Simulation summary

We ran r2SCAN on CoPd₅Pb₂Bi₂Se₄ in Cm and found that its volume is 22.0 Å^3/atom.
When LiBe₄P₃ in R3̄m is calculated with r2SCAN, the volume is 13.3 Å^3/atom.
We ran HSE06 on Li₆MnO₄ in P4₂/nmc and found that its volume is 9.1 Å^3/atom.
We ran r²SCAN+rVV10 on WAl₂As₄ in I4̄ and found that its volume is 23.9 Å^3/atom.
We ran r²SCAN+rVV10 on Y₂ZrN₂S₂ in I4/mcm and found that its volume is 21.6 Å^3/atom.
We ran r2SCAN on LaScHfO₅ in Cc and found that its volume is 13.7 Å^3/atom.
We ran r2SCAN on PdSc2O4 in P-1 and found that its volume is 12.5 Å^3/atom.
When ScTa₆Ge in Cmcm is calculated with r2SCAN, the volume is 18.4 Å^3/atom.
We ran r²SCAN+rVV10 on BiGaO₂(CO₃) in P2₁/c and found that its volume is 11.2 Å^3/atom.
We ran r2SCAN on Mg₂Mn₃Si in C2 and found that its volume is 16.0 Å^3/atom.
We ran rev-vdW-DF2 on Sb₂SiTe₄ in R3̄m and found that its volume is 30.4 Å^3/atom.
When Li2Mn2(SO4)3 in Pbcn is calculated with r²SCAN+U, the volume is 12.8 Å^3/atom.